Simulation summary

| compound | symmetry | system | method | remark | result |
|---|---|---|---|---|---|
| hydroxylated monoclinic HfO2(-111) with 2.3 terminal and 2.3 bridging OH/nm² | - | reaction O-H* + NiCp2 → O-Ni(C5H5)* + CpH (first ligand exchange), 1.31 nm² surface cell | HSE06-D3(BJ)//r2SCAN+rVV10 | not checked against measurements | adsorption energy before reaction (negative if bound) -0.97 eV; reaction energy for the lowest-energy site found, between separated reactants and separated products -0.10 eV; energy of reaction from isolated reactants to adsorbed products, before any product desorbs -0.50 eV |
| initially clean (100) surface of cubic TaN after 10.4 N per nm² were each replaced by 2 O | - | reaction N(surface) + 2 H2O(g) → 2 O(surface) + NH3(g) + 1/2 H2(g), 0.77 nm² surface cell | RPBE//r2SCAN+rVV10 | not checked against measurements; a rebuilt layer, which a real surface needn't reach; r2SCAN+rVV10's magnetism here may be an artefact; the slab may be too thin; the starting surface has a lower form | average reaction energy from zero to this coverage -2.30 eV; coverage-averaged reaction energy, 7.8 nm⁻² → this coverage -1.66 eV |
| VN | P-6m2 | palladium diffusion by exchange with a vacancy, N-site substitutional–vacancy pair, vacancy also on the N site | optB86b-vdW on r2SCAN geometries | not checked against measurements; the host rearranges differently round the pair and the lone vacancy | impurity–vacancy binding energy (positive if attractive) 1.03 eV |
| amorphous In2O3 | - | In atom (bonded to 5 O at 2.07 to 2.20 Å), non-defective cell, melt-quench realization 5 | LAK on r2SCAN geometries | such values missed their lab check, which had only other elements; a learned potential made the glass | indium-115 quadrupolar coupling C_Q 182 MHz |
| H transfer from adsorbed CH3OH to adsorbed acac, giving Hacac* + CH3O*, on Rh(100) | - | Hacac: acetylacetone (enol), acac: acetylacetonate | harmonic transition-state theory on r2SCAN+rVV10//rev-vdW-DF2 | the same calculation in rev-vdW-DF2 missed its lab check on barriers; close to its periodic image, so may depend on the cell's size; a lower minimum lies just before the saddle | log10 k_fwd (s⁻¹ per site, unit coverages) at 200 °C 12.0; log10 k_fwd (s⁻¹ per site, unit coverages) at 300 °C 11.8; log10 k_fwd (s⁻¹ per site, unit coverages) at 400 °C 11.6 |
| β-Si3N4 | - | nearest-neighbor Hf_Si–V_N pair, charge -2, spin 1/2, on the N site with 3 Si at a mean 1.74 Å, about Cs symmetry, nucleus: N with 3 Si at 1.71 to 1.82 Å, 3.84 Å from the atom with the most spin, mean of 2 alike | DFT-HSE06 | - | p-orbital spin population in the atom's PAW sphere 0.009 electrons |
| SiCl2F2(ads) → SiCl2F(ads) + F(ads) on clean Si-terminated ZrSi2(021), axes c < a < b | - | - | rev-vdW-DF2 | DFT didn't follow the whole path | F-Si bond length in the transition state (breaking bond) 1.73 Å; ν_imag of the transition state (magnitude, slab frozen) 36 cm^-1; net atomic Bader charges summed over the adsorbate in the transition state -0.53 e; zero-point energy contribution to the forward activation barrier -0.03 eV |
| polar o-HfO2 co-doped with cation-site La (6.25%) and anion-site H (3.12%) | - | at zero stress, single quasirandom Hf30La2O62H2 supercell without domain walls, tensor axes: 1 long axis, 3 along P (P = 0 in fluorite) | DFT (LDA) | not checked against measurements | stiffness matrix element C44 94 GPa; stiffness matrix element C55 92 GPa; stiffness matrix element C66 128 GPa |
| bare 4H-polytype SiC(11-20) | - | O atom (bonded to C, and to Si of the surface) of intact adsorbed acetic acid, at a coverage of 0.93/nm² | r2SCAN ΔSCF on r2SCAN+rVV10 geometries | not checked against measurements; at best metastable, as a reacted form is lower | O 1s XPS chemical shift referenced to the O atom bonded to C in the free AcOH molecule -1.39 eV; initial-state component of the O 1s binding energy shift with respect to O bound to C in gaseous AcOH 0.82 eV; final-state component ΔE_final of the O 1s shift from O bonded to C in AcOH gas -2.21 eV |
| α-quartz SiO2 | - | point defect Re_Si, charge +1, spin 1, about C2 symmetry, nucleus: O with 1 Si at 1.66 Å and 1 Re at 1.82 Å, 1.82 Å from the atom with the most spin, mean of 2 alike | DFT-HSE06 | - | oxygen-17 hyperfine interaction tensor eigenvalue closest to zero 6.80 MHz; ¹⁷O principal hyperfine coupling constant (middle by magnitude) -7.70 MHz; principal component of A(¹⁷O) with the largest absolute value -12.6 MHz; core correction A_1c to the ¹⁷O Fermi-contact hyperfine coupling 7.43 MHz |
| interstitial O in the near-interface region of the Al2O3/GaN(0001) system | - | 0.0 Å into the GaN from interface 2, the N face, (000-1), of GaN against Al2O3, bonded to 3 Ga at charge +2, bonded to 3 Al at charge -2 | DFT-HSE06 | one site in one model; includes a wider rearrangement of the stack; the defect moves or rebonds away from this site; its depth differs with its charge; this method missed its lab check | defect effective U parameter centered on charge state +1 -0.79 eV |
| the gas-phase oxidative addition RhH(PF3)3 + SiH4 → RhH2(SiH3)(PF3)3 | - | - | transition-state theory with Eckart tunneling on PBE0-D3(BJ)//ωB97X-D3(BJ) | the same calculation in ωB97M-V missed its lab check on rates; a far lower saddle may exist; overstated, as the saddle lies below the reactants; may be far slower at low pressure | log₁₀ of the rate coefficient in cm³ molecule⁻¹ s⁻¹ at 100 °C in the high-pressure limit -9.4; log₁₀ of the rate coefficient in cm³ molecule⁻¹ s⁻¹ at 200 °C in the high-pressure limit -9.5; log₁₀ of the rate coefficient in cm³ molecule⁻¹ s⁻¹ at 300 °C in the high-pressure limit -10.0; log₁₀ of the rate coefficient in cm³ molecule⁻¹ s⁻¹ at 400 °C in the high-pressure limit -10.4 |